DFT results

When Ca2SiB2O7 in P-421m is calculated with DD-RSH-CAM, the theoretical excess of the least direct gap over the band gap by DD-RSH-CAM is 0.14 eV.